| Formula | Space group | System | Method | Remark | Result |
|---|---|---|---|---|---|
| tetragonal Ag₈Al(100) slab | I4/mmm, No. 139 | 8.5 Å thick film | AM05 | - | average DOS within approximately ±0.2 eV of the Fermi level 0.315 states/eV per atom |
| cubic ScTiIrCo | F4̄3m, No. 216 | Nb_Ti center, substituted fraction x = 1/8 | SevenNet-l3i5 (machine-learned potential) | - | substitution energy 0.9 eV |
| Ta3B4 | Immm | Sr substituting for Ta (7-fold site), 1 in 15 | HISS | - | average DOS within approximately ±0.4 eV of the Fermi level 0.185 states/eV per atom |
| tetragonal In₃S₄ | I4₁/amd, No. 141 | Ga_In center (6-fold site), substituted fraction x = 1/12 | HSE06 hybrid DFT | doubtful: it includes the strain energy of another functional's geometry | substitution energy 0.1 eV |
| tetragonal HfAuAg(100) slab | P4/nmm, No. 129 | 10.3 Å thick film | rev-vdW-DF2 | doubtful: it includes the strain energy of another functional's geometry | E_surf 1.8 J/m2 |
| ScTiN | Pnma | (100) surface, 5.3 Å film | r2SCAN meta-GGA | - | mean distance to the closest neighbouring atom 2.095 Å; slab thickness d between the centres of the outermost atoms 4.602 Å; shortest interatomic distance 2.009 Å |
| hexagonal Mg₆RhBi₂(101̄0) slab | P6̄2m, No. 189 | 14.0 Å thick film | HSE06 hybrid DFT | doubtful | electron work function 3.7 eV |
| tetragonal TaVSi | P4/nmm, No. 129 | - | r2SCAN meta-GGA | - | a 3.535 Å; cell parameter along the c axis 6.967 Å; volumetric mass density 9.916 g/cm^3; mean distance to the closest neighbouring atom 2.540 Å; shortest interatomic distance 2.500 Å |
| tetragonal SrMg₂InSn | I4mm, No. 107 | - | r2SCAN+SOC | doubtful: it includes the strain energy of another functional's geometry | E_f -0.5 eV atom⁻¹ |
| Pd2AgCu3 | - | (101) film, about 8 Å thick ({310} on the underlying cubic axes) | r2SCAN meta-GGA | - | electron work function 4.5 eV |
| rhombohedral CoCuAl₅(112̄0) slab | R3m, No. 160 | 7.0 Å thick film | vdW-DF-C09 | - | electron work function 4.0 eV |
| Ti2TaNbCo12 | P4/mmm | Mo substituting for Ti, 1 in 4 | r2SCAN meta-GGA | - | average DOS within approximately ±0.4 eV of the Fermi level 0.882 states/eV per atom |